Calculated properties

UBr₂F (space group R3m, #160) by r2SCAN+rVV10 → magnetisation 0.33 T
Pd₃MnY₂Si₄ (space group P4̄m2, #115) by DFT-r2SCAN → states at the Fermi level 0.40 per eV per atom
Zn₅Ag₄Sc₂ (space group Fmmm, #69) by DFT-r2SCAN → volume 18.0 Å³/atom
SnLaSr (space group P6₃/mmc, #194) by DFT-r2SCAN → electrons per atom (filled shells, Sn 5p) 3.4, band centre from the Fermi level (filled shells, Sn 5p) -2.07 eV
C₁₃H₁₇NO (space group P2₁, #4) by r2SCAN+rVV10 → electron mass (along a) 2.8 m_e, electron mass (along b) 15 m_e
ReLi₂F₆ (space group P4₂/mnm, #136) by DFT-r2SCAN → distance to the next valence band of its spin 0.08 eV
Sm3Si6N11 (space group P4bm) by DFT-r2SCAN → electron density of states mass 4.1 m_e, effective density of conduction states at 300 K 2.1e+20 per cm³, distance to the next conduction band 0.00 eV, hole mass 1.6 m_e, hole density of states mass 1.7 m_e, effective density of valence states at 300 K 5.5e+19 per cm³
Ag₃CsSeS (space group P3m1, #156) by DFT-HSE06 → calculated least direct gap 3.15 eV, calculated band gap with spin-orbit coupling 2.68 eV